Computed values

Task: estimate the HSE06 result for ordered KMgSb₀.₂₅As₀.₇₅ (#107).
Answer: computed band gap 2.0 eV

Q: What does MACE-MPA-0 (machine-learned potential) give for Cs2CoNiCl6 (P-3m1)?
A: The bulk modulus is 16 GPa.

Task: estimate the MACE-MPA-0 (machine-learned potential) result for lithium on the zinc site (Li_Zn) (site 2 of 3) in ordered Cd₀.₂₅Zn₀.₇₅O (#156) (1 out of 12).
Answer: substitution energy -0.3 eV

Task: estimate the r2SCANh result for tellurium on the iodine site (Te_I) in PtCs₂IBr₃ (#38) (1 out of 4).
Answer: computed gap between filled and empty levels 1.103 eV, net spin moment of the cell 1 μB and largest spin moment on one atom 0.391 μB